Computed values

When CdMg3SeTe3 in Amm2 is calculated with DFT-PBEsol, the heat of formation is -0.77 eV per atom.

When In3GaAlSb5 in R3m is calculated with MS0 (remark: doubtful: it includes the strain energy of another functional's geometry), the heat of formation is -0.14 eV per atom.

We ran DFT-PBEsol on Sc8Zr2MgZn in I4/mmm and found that its heat of formation is -0.03 eV per atom.

We ran DFT (LDA) on Mg2CdZnTe2Se2 in Pmm2 and found that its heat of formation is -0.70 eV per atom.